{"formula": "clinopyroxene NaInGe2O6", "case": "neutral sodium-on-indium antisite defect, simulation box of 40 atoms", "xc": "HSE", "theoretical maximum bandgap in the neighbourhood of the Fermi energy [eV]": 2.477, "theoretical highest occupied to lowest unoccupied eigenvalue gap [eV]": 1.843, "net magnetic moment of the simulation cell (spin only) [Bohr magnetons]": 2, "maximum spin magnetic moment on a single atom [Bohr magnetons]": 0.784}
{"formula": "ZnCdSn2Sb4", "sg": "I-4", "xc": "LDA", "formation energy [eV atom⁻¹]": -0.01}
{"formula": "BaCo2N2", "case": "slab model of the (101) surface, ca. 8 Å thick, in the ordered crystal's own setting, outermost Co sites occupied by Fe", "xc": "BEEF-vdW", "remark": "doubtful", "DOS within ~0.2 eV of E_F [states/eV per atom]": 0.538, "near-E_F spin polarization [%]": -32.89, "maximum spin magnetic moment on a single atom [Bohr magnetons]": 1.376}
{"formula": "MgMnP", "sg": "No. 129", "case": "lead substituting for magnesium, sublattice concentration 1/8", "xc": "PET-OMat-S (machine-learned potential)", "substitution energy E_sub [eV]": 2.02}